Computed values

Formula  Space group  System  Method  Remark  Result
InScYN$_3$  I4mm  -  PET-MAD-S 1.6+D3(BJ) (machine-learned potential)  -  ΔE$_f$ -1.43 eV per atom
tetragonal lithium indium oxide(001) surface  -  t$_{film}$ = 9.5 Å  DFT-PBE  -  average nearest-neighbour interatomic distance 2.177 angstrom; film thickness measured between the outermost atomic centers 7.227 angstrom; minimum interatomic distance 2.162 angstrom
ordered PbS$_{0.5}$Se$_{0.5}$(11-20) surface  R-3m  t$_{film}$ = 4.3 Å  DFT (LDA)  -  IP 4.91 eV
Zr$_4$Ca$_4$S$_{11}$O  P1  -  HSE06@PBE  -  calculated E$_g$ 2.47 eV
WO3  Pm-3m  neutral Li interstitial, 32-atom cell, W-rich  vdW-DF-C09  doubtful: it includes the strain energy of another functional's geometry  defect formation energy -3.46 eV
ordered KCl$_{0.5}$Br$_{0.5}$(10-10) surface  R-3m  t$_{film}$ = 5.1 Å  DFT (LDA)  -  surface formation energy 0.29 J m-2
B20 rhodium germanide  -  neutral germanium antisite on the rhodium site, 32-atom supercell  TPSS  -  mean density of states in a window of roughly ±0.4 eV centred on E$_F$ 0.382 states/eV per atom
ordered Mg$_{0.5}$Hg$_{0.5}$Se(11-20) surface  R3m  t$_{film}$ = 8.6 Å  r2SCAN+D3(BJ)  -  calculated E$_g$ (direct) 1.753 eV
TaSeTe  R3m  bismuth-on-selenium substitution, x_Bi = 25%  PBE+D3(BJ)  -  mean density of states in a window of roughly ±0.4 eV centred on E$_F$ 0.705 states/eV per atom
ordered Mg$_{0.5}$Zn$_{0.5}$F$_2$  P-42$_1$m  -  GLLB-SC  -  m$_e$* 0.63 m0
NiPtSi$_2$  Pmc2$_1$  -  DFT (LDA)  -  cell parameter a 3.429 angstrom; lattice constant b 5.736 angstrom; cell length c 5.311 angstrom; calculated density 9.856 g/cc; average nearest-neighbour interatomic distance 2.298 angstrom; minimum interatomic distance 2.275 angstrom
Ga$_2$Al$_2$Te$_2$SeS  -  two-dimensional structure  DFT-HSE06  doubtful  electron affinity χ 3.48 eV
BiGaCu$_2$  P-6m2  -  PW91  doubtful: it includes the strain energy of another functional's geometry  ΔE$_f$ 0.09 eV per atom
Ga$_4$CdAs$_4$Se  R3m  -  PBE+D3(BJ)  doubtful: it includes the strain energy of another functional's geometry  ΔE$_f$ -0.34 eV per atom
Cd$_3$Te$_2$Se  Cm  -  DFT-r2SCAN  -  atomic volume 33.1 Å³/atom
ZnHgSSe  R3m  neutral mercury antisite on the sulfur site, 28-site supercell, all Δμ = 0 relative to the elemental phases  PET-OMat-S (machine-learned potential)  -  defect formation energy 1.82 eV